DFT results

DFT (r2SCAN) predicts that Ca3UO6 in R-3, #148 has an elastic constant (C15) of 7.9 GPa.
r2SCAN+U predicts that FeIn2SbO7 in Imma, #74 has an elastic constant (C11) of 256 GPa, an elastic constant (C12) of 171 GPa, an elastic constant (C13) of 104 GPa, an elastic constant (C22) of 330 GPa, an elastic constant (C23) of 112 GPa and an elastic constant (C33) of 355 GPa.
DFT (r2SCAN) gives LaPt2SnSi in P4/nmm, #129 an elastic constant (C11) of 191 GPa, an elastic constant (C12) of 77.3 GPa, an elastic constant (C13) of 121 GPa, an elastic constant (C33) of 171 GPa, an elastic constant (C44) of 51.2 GPa and an elastic constant (C66) of 34.6 GPa.
DFT (r2SCAN) gives Pb2Ti4O9F2 in C2/m an elastic constant (C44) of 80.0 GPa, an elastic constant (C55) of 49.1 GPa, an elastic constant (C66) of 63.3 GPa, an elastic constant (C15) of 19.8 GPa, an elastic constant (C25) of 12.7 GPa and an elastic constant (C35) of 3.8 GPa.